crystal & symmetry & system & theory & result \\
\hline
PbHg4Se5 & Imm2 & (100) surface, 4.4 Å film & HSE06 & calculated E_g 2.34 eV \\
yttrium scandium oxide (YScO3) & R3 & - & HSE06 & cell length a 5.651 angstrom; c-axis length 14.73 angstrom \\
Heusler ScAu2Al (110) surface & - & film thickness 4.6 Å & PBEsol & E_surf 1.25 J/m2 \\
tantalum tungsten nitride (Ta2WN3) & P-6m2 & neutral W-site vacancy (V_W), 24-atom simulation cell & MS-PBEl & near-Fermi-level density of states (DOS, window half-width ≈ 0.4 eV) 0.271 states/eV per atom \\